Calculated properties

intermetallic Mg5CuIn4 (P4/mmm, no. 123); r2SCAN (remark: metallic, and in good metals electrons carry most of the heat); Pugh ratio (K/G) 3.16; vl 3.79 km/s; transverse speed of sound 1.79 km/s; average sound speed v_avg 2.01 km/s; T_Debye 216 K; minimum lattice thermal conductivity κ_min 0.53 W/m-K
yttrium arsenide Y6As5 (C2/m, no. 12); r2SCAN+rVV10; elastic constant C11 136 GPa; elastic constant C12 34.8 GPa; elastic constant C13 47.4 GPa; elastic constant C22 136 GPa; elastic constant C23 46.8 GPa; elastic constant C33 126 GPa
bismuth gallium iridium sulfide BiGaIr2S6 (P21/m, no. 11); r2SCAN; magnitude of e²qQ/h at the Ga site 25.0 MHz; position of the highest-frequency peak in the gallium NQR spectrum 14.3 MHz
intermetallic FePt2 (Cmcm, no. 63); r2SCAN; (ρλ)_max (worst transport axis) 14.0 ×10⁻¹⁶ Ω m²; spin polarization of the current 31 %
Li5AlSi2O8 (C2, no. 5); r2SCAN; conduction-band effective mass 0.56 mₑ
protactinium neptunium oxide PaNp2O6 (Immm, no. 71), recoil-free γ-ray resonance absorption by neptunium-237; r2SCAN; Np isomer shift relative to NpAl2 11 mm/s
CePt2Sn2 (P4/nmm); r2SCAN; Fermi-level DOS projected onto Ce 5d orbitals (per eV per Ce atom) 0.81; Fermi-level DOS projected onto Ce 4f orbitals (per eV per Ce atom) 0.42; Fermi-level DOS projected onto Pt 5d orbitals (per eV per Pt atom) 0.29; Fermi-level DOS projected onto Sn 5s orbitals (per eV per Sn atom) 0.038; Fermi-level DOS projected onto Sn 5p orbitals (per eV per Sn atom) 0.40
CoCm7Cl12 (R-3, no. 148); r2SCAN+U+rVV10; formation energy from the elements -1.95 eV atom⁻¹
cesium potassium palladium chloride CsKPdCl6 (P312, no. 149); HSE06; calculated direct gap Eg^dir 2.92 eV; calculated band gap including spin-orbit coupling 2.89 eV
U3F12·H2O (Cm, no. 8); r2SCAN+U; mean atoms-in-molecules (AIM) basin volume for U 15.4 Å^3; mean atoms-in-molecules (AIM) basin volume for O 17.5 Å^3; mean atoms-in-molecules (AIM) basin volume for H 1.9 Å^3; mean atoms-in-molecules (AIM) basin volume for F 14.2 Å^3
Rh3PtIn4 (I4/mmm); r2SCAN; calculated band gap including spin-orbit coupling 0.00 eV
iron aluminum silicide Fe4Al3Si (P4/mmm, no. 123); r2SCAN; Re(ε) at 633 nm 2.6; imaginary part of the relative permittivity at 633 nm 17